Calculated properties

compound & space group & case & method & remark & result & measured \\
\hline
intermetallic LaRhGa3 & Cmcm, orthorhombic & - & r2SCAN meta-GGA & - & crystal density 7.70 g/cc; E_hull (compound itself excluded from the hull) -19 meV per atom; atomization energy per atom 4.40 eV/atom; N(EF) 0.32 per eV per atom & - \\
Zr2InN MAX phase & - & (0001) facet & RPBE & - & ΔE_ads of undissociated N2 at the RPBE level -1.98 eV & - \\
pyrochlore Y2Hf2O7 & - & - & HSE06 hybrid DFT & - & calculated smallest direct band-gap energy Eg,dir 4.80 eV; calculated E_gap with SO coupling 4.72 eV & - \\
lutetium tungsten nitride LuWN3 & R3c, rhombohedral & - & r2SCAN meta-GGA & - & B0 179 GPa & - \\
molybdenum carbide Mo32C15 & P2, monoclinic & without spin polarization & r2SCAN meta-GGA & - & cell volume per atom 13 A^3/atom & - \\
Y2SnI2 & R-3m & - & r2SCAN+rVV10 & - & B0 25 GPa & - \\
ordered Cd0.8Zn0.2O & Cmc21, orthorhombic & - & HSE06 hybrid DFT & - & cell volume per atom 15 A^3/atom & - \\
rhodium hafnium silicide Rh2HfSi & Cmcm, orthorhombic & - & r2SCAN meta-GGA & - & crystal density 11.34 g/cc; E_hull (compound itself excluded from the hull) 21 meV per atom; atomization energy per atom 6.52 eV/atom; N(EF) 0.52 per eV per atom & - \\
terbium ruthenium germanide Tb2RuGe2 & C2/m, monoclinic & point defect H_i & r2SCAN meta-GGA & 4f moments left out & H–host binding energy for a single guest atom 0.90 eV; ΔV on adding one H atom 0.4 Å3; M_tot(host cell + one H atom) − M_tot(host cell) 0.00 μB & - \\
V2AlC MAX phase & P63/mmc, hexagonal & (0001) facet, sites: 1 & RPA, on RPBE's structures & - & hydrogen adsorption energy in the random phase approximation -1.09 eV; nitrogen adsorption energy in the random phase approximation -2.19 eV; E_ads(H) − E_ads(N) (RPA) 1.11 eV & - \\
TiNb7Si8O32 & I-42m, tetragonal & - & HSE06 hybrid DFT & - & calculated energy gap 0.0 eV & - \\
calcium titanium oxide Ca4Ti3O10 & Pbca, orthorhombic & - & r2SCAN meta-GGA & - & ΔEf -3.4 eV/atom & formation enthalpy = -5664.7 kJ/mol (298 K) \\
intermetallic Na2Au3Bi5 & Cmc21, orthorhombic & - & r2SCAN+rVV10 & - & elongation of the equilibrium crystal shape 1.01; flatness of the equilibrium crystal shape 1.019; surface area fraction of the dominant form on the equilibrium crystal shape 17 %; weighted surface energy γ̄ (Wulff shape) 0.49 J m⁻²; E_form (5 nm NP) -0.033 eV/atom; sphericity of the equilibrium crystal shape 0.97 & - \\
Y2MgGe2 & Cmmm & (101) surface & r2SCAN meta-GGA & - & work function φ 3.7 eV & - \\
intermetallic VMo2 & C2/m, monoclinic & - & r2SCAN meta-GGA & - & B0 249 GPa & - \\
intermetallic Sr2Pd4In3 & Cmce, orthorhombic & (021) facet & the study of adsorption in HSE06+D4 (starting from r2SCAN's structures) & - & H* adsorption energy ΔE_ads (hybrid DFT, HSE06+D4) -0.63 eV; S* adsorption energy ΔE_ads (hybrid DFT, HSE06+D4) -2.40 eV; hydrogen adsorption energy minus sulfur adsorption energy using HSE06 with the D4 dispersion correction 1.77 eV & - \\
In2AsSe & P4/mmm, tetragonal & - & r2SCAN meta-GGA & - & cell volume per atom 24 A^3/atom & - \\
Th(SeO3)(SeO4) & P21/c, monoclinic & - & r2SCAN meta-GGA & - & magnetic moment per atom 0.0 μB/atom & - \\
intermetallic MgNiIn4 & Cmcm, orthorhombic & - & r2SCAN meta-GGA & - & magnetic moment per atom 0.0 μB/atom & - \\
Be8Sn8BiAs12P3 & C2, monoclinic & (110) facet & r2SCAN meta-GGA & may be polar & E_surf 0.8 J m⁻² & - \\
α-Fe2O3 & R-3c, rhombohedral & (11-20) facet, on: anion & r2SCAN+U & - & energy of adsorption Ead of H bound to an anion -1.05 eV & - \\
barium calcium tin selenide BaCa7Sn4Se16 & C2/m, monoclinic & - & HSEsol & - & cell volume per atom 29 A^3/atom & - \\
magnesium molybdenum oxide Mg3Mo2O9 & P21/m, monoclinic & - & DD-RSH-CAM with spin-orbit coupling & - & calculated energy gap 7.8 eV & - \\
scandium iridium beryllium boride Sc2Ir5BeB2 & P4/mbm, tetragonal & - & r2SCAN meta-GGA & - & contribution of {001} to the surface area of the equilibrium crystal shape (ECS) 0.7 % & - \\
intermetallic Fe7Al12 & P-1, triclinic & (100) facet & r2SCAN meta-GGA & - & r²SCAN ΔE_ads(O) -1.389 eV & - \\
MgSbS2Cl & C2/m & (001) surface & r2SCAN+rVV10 & - & E_surf 0.3 J m⁻² & - \\
copper iron oxide CuFeO3 & R-3, rhombohedral & - & r2SCAN+U & - & crystal density 5.70 g/cc; E_hull (compound itself excluded from the hull) 32 meV per atom & - \\
Cs2HfSe3 & Cmcm & - & r2SCAN+rVV10 & - & crystal density 5.18 g/cc; E_hull (compound itself excluded from the hull) -70 meV per atom; atomization energy per atom 4.35 eV/atom & - \\
Ga8O5(BO4)(BO3)3 & Cm, monoclinic & (010) facet & r2SCAN meta-GGA & - & r2SCAN E_ads(H2, molecular) -0.22 eV & - \\
hafnium carbide Hf6C & P-31m, trigonal & - & r2SCAN meta-GGA & - & surface energy of the most stable facet and termination 1.82 J m⁻²; electron work function for the energetically most favorable surface orientation and termination 3.26 eV & - \\
scandium gallium nitride Sc3GaN & Pm-3m, cubic & - & r2SCAN+rVV10 & - & modulus of rigidity (G) 97 GPa; Young modulus 230 GPa & - \\
AgIn3As2S2 & P-4m2, tetragonal & (001) facet & the study of adsorption in HSE06 (starting from r2SCAN+rVV10's structures) & - & E_ads of CO (HSE06) -0.06 eV & - \\